compound  symmetry  functional  result
SrNiCo2F8  P2/m  r2SCAN+U  gap slope with pressure -13.2 meV/GPa; calculated gap slope with log volume 0.82 eV; calculated least direct gap slope with log volume 0.81 eV; log moment slope with log volume 0.02; hydrostatic bulk modulus 62.0 GPa
Se4 Tl3 V1  I-43m  r2SCAN+rVV10  gap slope with pressure -65.9 meV/GPa; calculated gap slope with log volume 1.83 eV; calculated least direct gap slope with log volume 1.83 eV; hydrostatic bulk modulus 27.8 GPa
C12H8CoN10  C2/m  r2SCAN+rVV10  gap slope with pressure -55.9 meV/GPa; calculated gap slope with log volume 1.01 eV; hydrostatic bulk modulus 18.1 GPa
RbBaSb  P63/mmc  r2SCAN+rVV10  gap slope with pressure -52.3 meV/GPa; calculated gap slope with log volume 1.30 eV; calculated least direct gap slope with log volume -1.44 eV; hydrostatic bulk modulus 24.8 GPa
ordered GaAs0.875P0.125  F-43m  r²SCAN  gap slope with pressure 106 meV/GPa; calculated gap slope with log volume -7.90 eV; hydrostatic bulk modulus 74.2 GPa
YAg2ScO4  P-3m1  r²SCAN  gap slope with pressure 11.7 meV/GPa; calculated gap slope with log volume -1.40 eV; calculated least direct gap slope with log volume -3.32 eV; hydrostatic bulk modulus 120 GPa
BaNbO3  P63/mmc  r²SCAN  gap slope with pressure -17.7 meV/GPa; calculated gap slope with log volume 2.30 eV; calculated least direct gap slope with log volume 2.30 eV; hydrostatic bulk modulus 130 GPa
F6 In1 Ni1  P-1  r2SCAN+U  gap slope with pressure 13.9 meV/GPa; calculated gap slope with log volume -0.48 eV; calculated least direct gap slope with log volume 0.01 eV; log moment slope with log volume 0.23; hydrostatic bulk modulus 34.6 GPa